DFT results

Q: What does DFT-PBE give for monoclinic LuTaO$_4$ (lutetium tantalate) (P2/c, #13) (uniaxial [100] strain of -0.75%) (remark: doubtful: this method may have relaxed the cell to another structure than the given one)?
A: The maximum distance from O to its first-shell neighbors is 2.183 angstrom.

Q: What does DFT-r2SCAN give for orthorhombic SnWO$_5$ (Pmm2, #25) (under 12 GPa pressure)?
A: The maximum distance from O to its first-shell neighbors is 2.079 angstrom and the relative volume change is -5.837 %.

Q: What does DFT-PBE give for monoclinic sodium hydroxide (uniaxial [001] strain of -1.6%)?
A: The maximum distance from O to its first-shell neighbors is 0.973 angstrom.

Q: What does DFT-PBE give for monoclinic Ru$_3$MnO$_8$ (C2/m, #12) (ε$_{biax}$ = +1.5% in the (001) plane)?
A: The maximum distance from O to its first-shell neighbors is 2.012 angstrom and the out-of-plane strain normal to (001) is -2.097 %.

Q: What does DFT-PBEsol give for In2SiGeO7 (Cm) (-0.8% uniaxial strain along [001])?
A: The maximum distance from O to its first-shell neighbors is 1.759 angstrom and the average transverse strain is 0.282 %.

Task: estimate the DFT (LDA) result for orthorhombic SnPbO$_3$ (Amm2, #38) (ε$_{biax}$ = -1.2% in the (001) plane).
Answer: maximum distance from O to its first-shell neighbors 2.081 angstrom and out-of-plane strain normal to (001) 1.001 %

Task: estimate the DFT-r2SCAN result for monoclinic barium bismuthate (C2/m, #12) (ε$_{biax}$ = +1.2% in the (010) plane).
Answer: maximum distance from O to its first-shell neighbors 2.336 angstrom and out-of-plane strain normal to (010) -0.947 %

Task: estimate the DFT-PBE result for Li2GeO3 (Cmc21).
Answer: maximum distance from O to its first-shell neighbors 1.967 angstrom

Q: What does DFT-r2SCAN give for wolframite nickel tungstate (uniaxial [100] strain of +1%) (remark: not the ground state)?
A: The maximum distance from O to its first-shell neighbors is 2.120 angstrom and the average transverse strain is -0.294 %.

Task: estimate the DFT-PBE result for WTiO4 (Cmmm) (+1% uniaxial strain along [010]).
Answer: maximum distance from O to its first-shell neighbors 2.044 angstrom and average transverse strain -0.174 %

Q: What does DFT-PBE give for orthorhombic MgZn$_3$O$_4$ (Pmm2, #25) (ε$_{biax}$ = -0.75% in the (001) plane)?
A: The maximum distance from O to its first-shell neighbors is 2.008 angstrom and the out-of-plane strain normal to (001) is 1.101 %.

Q: What does DFT-PBE give for monoclinic VTiNbO$_6$ (Cm, #8) (ε$_{biax}$ = +3% in the (001) plane)?
A: The maximum distance from O to its first-shell neighbors is 2.195 angstrom and the out-of-plane strain normal to (001) is -3.449 %.

Q: What does DFT-PBE give for NaCo₅O₃F₅ (Cm) (-3% strain applied along the [010] axis) (remark: not the ground state)?
A: The maximum distance from O to its first-shell neighbors is 2.028 angstrom and the average transverse strain is 0.879 %.

Task: estimate the DFT-PBEsol result for monoclinic NaLiMn$_2$O$_4$ (P2, #3) (uniaxial [001] strain of -3%).
Answer: maximum distance from O to its first-shell neighbors 2.363 angstrom and average transverse strain 0.744 %

Q: What does DFT-PBE give for monoclinic Ca$_2$WMoO$_8$ (C2, #5) (ε$_{biax}$ = -0.5% in the (010) plane)?
A: The maximum distance from O to its first-shell neighbors is 1.930 angstrom and the out-of-plane strain normal to (010) is 0.795 %.

Q: What does DFT-r2SCAN give for Nb2O5 (Pmmn)?
A: The maximum distance from O to its first-shell neighbors is 2.206 angstrom.